| Formula | Space group | Functional | Remark | Excess enthalpy over a mechanical mixture of F4̄3m MgCdIn₄S₈ and F4̄3m MgCdAl₄S₈ [meV/atom] |
|---|---|---|---|---|
| ordered Mg₀.₅Cd₀.₅AlInS₄ | Imm2, no. 44 | LAK | doubtful: it includes the strain energy of another functional's geometry | 21.99 |